DFT results

| Compound | Space group | Functional | Theoretical band gap Eg [eV] |
|---|---|---|---|
| sinoite (Si2N2O) | - | HSE06@PBE | 6.5 |
| Ge2Si2C | R3m | GFN1-xTB (tight binding) | 0.0 |